Calculated properties

| Formula | System | Theory | Remark | Interfacial O–W contact density (O in the film, W in the electrode) [per nm²] | Minimum d(O–W) across the interface (film O, electrode W) [angstrom] | Mean contact distance between the film's oxygen and the electrode's tungsten atoms [angstrom] | Interfacial Hf–W contact density (Hf in the film, W in the electrode) [per nm²] | Minimum d(Hf–W) across the interface (film Hf, electrode W) [angstrom] | Mean contact distance between the film's hafnium and the electrode's tungsten atoms [angstrom] |
|---|---|---|---|---|---|---|---|---|---|
| a shorted capacitor of polar (Pca21) HfO2 (001) between W(110) electrodes | 8 cation planes thick, bcc W strained to fit the film, abrupt single-domain model, polarization counted from cubic fluorite, with 1 O added for each outermost cation at its top interface, polarized away from the top interface, at the interface that the polarization points toward | r²SCAN+rVV10 | not checked against measurements | 8.9 | 2.02 | 2.10 | 29.3 | 2.82 | 3.24 |